Simulation summary

1. hydroxylated α-quartz SiO2(0001) (9.7 geminal OH/nm²), C atom (in C12H33N4Zr; bonded to 3 H and C; C-C 1.52 Å; one of 3 alike) of reacted Zr(NEtMe)4 (turned into C12H33N4Zr (with H from the slab, on O)), surface concentration Γ = 0.70 nm⁻²: r2SCAN+rVV10 (remark: other products may be lower) d_C-H 1.09 angstrom, height z (z = 0 at the top heavy atom of the adsorbate-free surface) 3.2 angstrom